Simulation summary

According to DD-r²SCAN, a defect pair of a substitutional Cl impurity at the O site and a substitutional Zr impurity at the Al site (Cl_O–Zr_Al) in α-aluminum oxide (R3̄c) (energetically preferred configuration in each charge state) (remark: the pair may not be bound; not checked against measurements) has a lowest principal value of the force dipole tensor at defect charge q = +2, Fermi level at the top of the valence band (positive when it dilates the crystal) of 26.9 eV, a median eigenvalue of P_ij for q = +2 and E_F = E_v (positive = lattice expansion) of 35.7 eV and a maximum eigenvalue of the elastic dipole tensor P_ij for q = +2 and E_F = E_VBM (positive = expansive) of 45.4 eV.
At the TASK level, interstitial H near the a-HfO₂/a-Al₂O₃ interface (amorphous HfO₂ layer, 5.8 Å away from interface 1, bonded to 1 oxygen when the charge is +1 and to 3 hafnium when it is -1) (remark: one site in one model; a metastable level in HSE06; the H stays a proton, with its electrons on the stack's own atoms; the same calculation in HSE06 missed its lab check) shows a (+1/0) charge transition level above the VBM of amorphous HfO₂ of 4.54 eV.
According to DD-PBE0 on HSE06 geometries, a defect pair of a substitutional Hf impurity at the Si site and a substitutional N impurity at the O site (Hf_Si–N_O) in α-quartz silica (charge +2, spin 1/2, about C1 symmetry, nucleus: Hf with 5 O at 1.87 to 2.47 Å and 1 N at 2.15 Å, part of the defect, 2.15 Å from the atom with the most spin) (remark: the isotropic part lacks core polarization) has an isotropic hyperfine coupling constant of ¹⁷⁷Hf of -28.8 MHz and a ¹⁷⁷Hf dipolar HFC A_dip (A∥ = A_iso + 2A_dip) of 1.87 MHz.
According to PBEsol on HSE06 geometries, a defect pair of a substitutional La impurity at the Zr site and a substitutional N impurity at the O site (La_Zr–N_O) in zircon (ZrSiO₄) (charge +1, spin 1/2, about C1 symmetry, nucleus: Si with 3 O at 1.59 to 1.60 Å and 1 N at 1.81 Å, 1.81 Å from the atom with the most spin) (remark: a lower, rearranged state exists; the isotropic part lacks core polarization) has a Fermi-contact hyperfine coupling a for silicon-29 of -0.81 MHz and a ²⁹Si anisotropic HFCC A_aniso (A∥ = A_iso + 2A_aniso) of -2.91 MHz.
According to LAK on r²SCAN geometries, an O atom (bonded to 1 In and 3 Zn; 3.33 Å from the defect) at interstitial H (charge -1; as a hydroxyl; nearest metals In at 2.6 Å, Zn at 2.7 Å, In at 2.7 Å, Zn at 2.9 Å and Zn at 2.9 Å) in amorphous In-Zn-O with In:Zn = 1:3 (remark: such values missed their lab check; a learned potential made the glass; it may ionize in a larger cell; metals trap two of the electrons, and in HSE06 such forms are almost never as stable as charge +1; includes a lasting rearrangement of the glass; the sign means little, as η is near 1) has an electric quadrupole coupling constant C_Q of the O-17 nucleus of 2.19 MHz.
According to r²SCAN on HSE06 geometries, a substitutional Zn impurity at the Y site (Zn_Y) in cubic yttria (charge -2, spin 1/2, on the Y site with 6 O at a mean 2.28 Å, about C1 symmetry, nucleus: Y with 6 O at 2.25 to 2.36 Å, 3.15 Å from the atom with the most spin) (remark: this charge is never the stable one; the isotropic part lacks core polarization) has an A_iso(⁸⁹Y) of -15.0 MHz and a ⁸⁹Y uniaxial hyperfine constant (A∥ − a_iso)/2 of -2.43 MHz.
According to r²SCAN on r²SCAN+rVV10 geometries, an O atom (bonded to C and Si) of intact adsorbed (3-aminopropyl)triethoxysilane on (2×2)-O_hcp/Ru(0001) at θ_O = 0.25 (coverage 0.57 × 10¹⁴ cm⁻²) (remark: the hole is probably overscreened in this small cell) has a Bader charge of O with the core hole (hole charge included) of -0.79 e and an adsorbate's uptake of Bader electrons in response to core ionisation (overstates the charge transfer) of 0.30.
At the RPBE//r²SCAN+rVV10 level, the ligand transfer F* + SiCl3(CH3) → Cl* + SiFCl2(CH3), which hands Cl to a top Hf atom (originally bonded to 5 F and 1 O) on F-covered amorphous HfO₂ (6.7 F atoms/nm²) (1.19 nm² surface cell) (remark: r2SCAN+rVV10 missed its lab check on barriers; one patch of a glass that a learned potential made; the barrier may be largely the molecule's release from another site; the surface is metastable, as it has a lower form) shows an E_a from the adsorbed state of 0.75 eV, an E_TS − E_separated reactants of 1.07 eV, a backward barrier from the adsorbed product state of 0.67 eV and a highest overall barrier between any state and a later state, with the desorption step counted of 1.07 eV.
At the harmonic transition-state theory on RPBE//rev-vdW-DF2 level, HF* → F* + H* on Al-terminated D0₂₃-ZrAl₃(110) shows a log10(k_1/s⁻¹), forward step, T = 200 °C of 11.5, a log10(k_1/s⁻¹), forward step, T = 300 °C of 11.6, a log10(k_1/s⁻¹), forward step, T = 400 °C of 11.7, a log10 of the site-normalized backward rate constant in s⁻¹ at unit coverages, 300 °C of -2.9 and a log10 of the reaction probability per gas-surface collision at 300 °C of -2.1.
According to ωB97M-V/SMD//B3LYP-D4, the cleavage of the Si-H bond of SiH(GeH₃)₂-H (a cluster model of SiGe) by OH⁻ with N(CH₃)₄⁺ in aqueous solution (3 additional explicit water molecules, 1 M preassociated etchant, associative pathway) (remark: this method missed its lab check; the change with temperature is unreliable; rough, as its top isn't a saddle) has an effective activation Gibbs energy at 80 °C (maximum rise above the lowest preceding minimum, reactants included) of 71.0 kJ mol⁻¹ and a log10(k_Eyring/s⁻¹) per bond at 80 °C with 1 mol/L pre-associated etchant of 2.4.
According to hybrid DFT (HSE06), a Si vacancy near the interface of nitridated SiO₂ with the polar faces of 4H-SiC (3.8 Å into the 4H-SiC from interface 2, the C face, (000-1), of 4H-SiC against nitrided SiO2, at a site bonded to 4 C) (remark: one site in one model; this method missed its lab check) has an isotropic hyperfine constant a_iso for C1̄3 on the atom carrying the most spin, charge state -3 of 131.1 MHz.
At the DFT (r2SCAN) level, a defect pair of a Si-on-C antisite and a substitutional Ti impurity at the Si site (Si_C–Ti_Si) in 4H-silicon carbide (energetically preferred configuration in each charge state) (remark: not checked against measurements) shows an algebraically smallest eigenvalue of P_ij, the elastic dipole tensor, in the 0 charge state (positive if the crystal expands) of 14.6 eV, a middle principal value of the elastic dipole tensor P_ij at q = 0 (positive = expands the crystal) of 33.1 eV and a largest principal value of the elastic dipole tensor in charge state 0 (positive for lattice expansion) of 33.1 eV.
According to RPBE//r²SCAN+rVV10, the etch step CHF3(g) → CHF2 (on 1 Ag) + F (on 3 Ag) (CHF3 breaking its C-F bond) on clean Ag(111) surface (1.15 nm² surface cell) (remark: not checked against measurements) has an E_a from the adsorbed state of 2.07 eV, an E_TS − E_separated reactants of 2.23 eV, a reverse reaction barrier of 0.56 eV and a largest cumulative energy rise between any state and a later one on the reaction pathway of 2.23 eV.
According to r²SCAN-D4//ωB97X-D3(BJ), the gas-phase dissociation BCl2(iPr-amd) → BCl(iPr-amd) + Cl (iPr-amd: N,N'-diisopropylacetamidinato) (remark: not checked against measurements) has a bond dissociation energy at 0 K of 4.36 eV.
According to r²SCAN+rVV10, acetic acid adsorbed on hydroxylated monoclinic ZrO2(-111), with 2.3 terminal OH, 2.3 bridging OH and 2.3 H2O per nm² (coverage 0.75 per nm², reacted: split into C2H3O2 (on Zr) and H (on O), 1 O-H bond opened) (remark: not checked against measurements; other products may be lower) has an E_ads for reactive adsorption from the gas phase (negative if exothermic) of -1.79 eV.
According to r²SCAN on HSE06 geometries, a defect pair of a substitutional S impurity at the N site and a substitutional S impurity at the N site (S_N–S_N) in wurtzite aluminum nitride (charge -1, spin 1/2, about Cs symmetry, nucleus: N with 4 Al at 1.85 to 1.91 Å, 3.25 Å from the atom with the most spin) has an e²Qq/h (¹⁴N) of -0.23 MHz and an atomic spin population (Voronoi partitioning) of 0.062 electrons.
According to TASK on r²SCAN geometries, Na-doped CdTe (F-43m, 2.3×10²⁰ cm⁻³, 1.56% of Cd sites substituted) (without spin-orbit coupling, r2SCAN+rVV10 cell size and shape kept as before doping, periodically spaced neutral dopants) (remark: not checked against measurements) has a depth of the Fermi level below the VBM (pristine host, same hole density, compensating jellium) of 0.081 eV.
According to r²SCAN+rVV10, polar orthorhombic (Pca21) HfO₂ with Si on 6.25% of the cation sites and Sn on 6.25% of the cation sites (fully relaxed, single Hf₂₈Si₂Sn₂O₆₄ SQS) (remark: not checked against measurements; the polar phase is strongly distorted) has a mean high-frequency relative permittivity of 4.58.
According to BEEF-vdW on rescaled rev-vdW-DF2 geometries, H out-diffusion at the ferromagnetic Ni(111) surface (most weakly bound atom of a 10.5 atoms/nm² H adlayer (5 per cell), the rest remaining adsorbed, from its most stable site at a depth of 2.15–4.3 Å to its most stable subsurface site within 2.15 Å of the surface) (remark: not checked against measurements) has an overall barrier height excluding zero-point energy of 0.42 eV.
At the DFT (r2SCAN) level, antipolar orthorhombic (Pbca) Hf0.25Zr0.75O2 with Si on 3.12% of the cation sites (stress-free, one quasi-random Zr24Hf7SiO64 cell) (remark: not checked against measurements) shows an energy difference from the polar Pca2_1 phase, E − E(Pca2_1) of 4.3 meV per formula unit.
At the transition-state theory on RPBE with r²SCAN+rVV10's prefactor level, a single W adatom on Mo(110) with 0.25 ML Ir substituted into the top layer (remark: not checked against measurements; the added element's arrangement is assumed; the prefactor is assumed, and may be tenfold off) shows a k_ex per path, adatom ↔ surface atom (T = 25 °C) of 2.9e-14 s⁻¹, a k_ex per path, adatom ↔ surface atom (T = 100 °C) of 4.7e-09 s⁻¹, a k_ex per path, adatom ↔ surface atom (T = 250 °C) of 0.0042 s⁻¹ and a k_ex per path, adatom ↔ surface atom (T = 400 °C) of 8.3 s⁻¹.
At the LAK on r²SCAN geometries level, a Zn atom (bonded to 4 O and 1 H; to 4 O without the defect; 1.75 Å from the defect) at interstitial H (charge -1; as H on metal; nearest metals Zn at 1.5 Å, Zn at 1.8 Å, Zn at 1.9 Å, Zn at 2.9 Å and Zn at 3.4 Å) in amorphous 2:1:3 indium-gallium-zinc oxide (remark: such values missed their lab check; a learned potential made the glass; usually not the lowest form at this charge; includes a lasting rearrangement of the glass) shows a ⁶⁷Zn C_Q of 21.8 MHz.
At the binary-encounter-Bethe (BEB) theory on Hartree-Fock orbitals with an ωB97M-V threshold level, gaseous Mg(OH)(Me-amd) (name: (N,N'-dimethylacetamidinato)(hydroxo)magnesium) (remark: this method missed its lab check) shows a maximum total EI cross section of 18.0 Å².
According to DFT (r2SCAN), a Zn atom (bonded to 4 O; 3.47 Å from the defect) at interstitial H (charge +1; as a hydroxyl; nearest metals Zn at 2.4 Å, Zn at 2.5 Å, Ga at 2.6 Å, Zn at 2.7 Å and Ga at 3.4 Å) in amorphous Ga-Zn oxide (Ga:Zn = 1:2) (remark: not checked against measurements; a learned potential made the glass; includes a lasting rearrangement of the glass; without the cell's charged background, about 0.2 eV higher per unit of positive charge; with the core hole its sign may differ) has a ΔE_B(Zn 1s, initial state) with respect to the pristine-film Zn average of -0.01 eV and an initial-state contribution to the Zn 1s binding energy shift, referenced to the same atom with no defect present of -0.29 eV.
At the DFT (r2SCAN) level, an O atom (bonded to 2 In and 1 Ga; 3.55 Å from the defect) at an O vacancy (charge +2; the missing O was bonded to 1 In and 2 Ga; nearest metals Ga at 1.7 Å, In at 2.3 Å, Ga at 2.9 Å, Ga at 3.0 Å and In at 3.5 Å) in amorphous 3:2:1 indium-gallium-zinc oxide (remark: not checked against measurements; a learned potential made the glass; without the cell's charged background, about 0.2 eV higher per unit of positive charge; with the core hole its sign may differ) shows a ΔE_B(O 1s, initial state) with respect to the pristine-film O average of 0.02 eV and an initial-state contribution to the O 1s binding energy shift, referenced to the same atom with no defect present of -0.16 eV.
According to ωB97M-V on a saddle from the learned potential OrbMol-v2, the formation of MoI₃ and CH₃I from MoI₄ and CH₃ via gas-phase abstraction (remark: not checked against measurements; DFT didn't confirm this saddle) has a transition-state electronic energy relative to the separated reactants (quartet path) of 5.3 kJ/mol.
According to RPBE//rev-vdW-DF2, AlH(CH₃) on Al-terminated RuAl(100) with 1.9 preadsorbed PF₃ per nm² (surface cell area 1.07 nm²) (remark: the same calculation in rev-vdW-DF2 missed its lab check on clean surfaces) has an E_form (ref. Al(s), CH₄(g)) of 0.26 eV and a change in E_ads with respect to the pristine surface (positive = less strongly bound) of -0.28 eV.
According to rev-vdW-DF2//r²SCAN+rVV10, SiH3(NMe2) adsorbed on graphite(0001) (molecular adsorbate, areal density 0.77 nm⁻²) (remark: not checked against measurements) has an adsorbate binding energy E_b (more negative = stronger binding) of -0.48 eV.
At the rev-vdW-DF2 on r²SCAN+rVV10 geometries level, the reaction Si-O + H2 → Si-H + H-O of one molecule with one Si-O bond in SiOₓ (amorphous, x = 1.5, cell formula Si₄₄O₆₆) (for the bond with the lowest-energy transition state found) (remark: barely checked against measurements; the glass is a bond-switching model; probably about 0.2 eV too low, to judge by coupled cluster on molecules) shows an activation energy E_a from the lowest-energy pre-reaction state at the bond of 1.92 eV.
According to hybrid DFT (HSE06), a defect pair of a substitutional Ca impurity at the Ga site and a missing O atom (Ca_Ga–v_O) in β-gallium(III) oxide (energetically preferred configuration in each charge state) (remark: not checked against measurements) has a relaxation volume (charge state -1, electron reservoir at the VBM) of 6.7 Å^3, a relaxation volume ΔV_rel of the -1 charge state, Fermi energy at the conduction band edge of -0.7 Å^3, a biaxial strain coefficient of the formation energy ((001) plane, tensile strain positive) in charge state -1, Fermi energy at the valence-band maximum of -70 meV/% and a strain coefficient of the formation energy for uniaxial stress along [100], tension positive, charge state q = -1, E_F = VBM of -50 meV/%.
According to r²SCAN with a full core hole, an O atom (of a hydroxyl; neighbours Ga at 1.91 Å (which has 5 O), Zn at 1.94 Å (4 O); H at 0.975 Å; 0.97 Å from the defect) at interstitial H (charge +1; as a hydroxyl; nearest metals Zn at 2.3 Å, Ga at 2.4 Å, Ga at 2.9 Å, Zn at 3.0 Å and Ga at 3.1 Å) in amorphous Ga-Zn-O with Ga:Zn = 2:1 (remark: such values missed their lab check; a learned potential made the glass; includes a lasting rearrangement of the glass) has a ΔE_onset (O K-edge XAS, relative to the same atom without the defect) of 1.77 eV and a shift in the center of gravity of the O K-edge absorption relative to the same atom without the defect of 0.76 eV.
According to r²SCAN on HSE06 geometries, a defect pair of a substitutional Mn impurity at the Ga site and a missing N atom (Mn_Ga–v_N) in alpha-gallium nitride (charge -1, spin 2, about C1 symmetry, nucleus: N with 4 Ga at 1.92 to 1.96 Å, 3.64 Å from the atom with the most spin) (remark: may be spin-contaminated; in a test radical the isotropic part was over 25% off the all-electron value) has an a_iso(¹⁴N) of -3.80 MHz and a ¹⁴N dipolar HFCC A_dip (A∥ = A_iso + 2A_dip) of -0.18 MHz.